First-principles data

Compound & Case & Theory & Harmonic wavenumber ν̃ [cm-1] \\
\hline
β-silicon nitride & H–vacancy defect pair (H$_{i}$–V$_{N}$), charge -2, Cs symmetry, local vibrational mode: the only one, mainly a stretch of Si-H & RPBE at r²SCAN's lattice & 1848 \\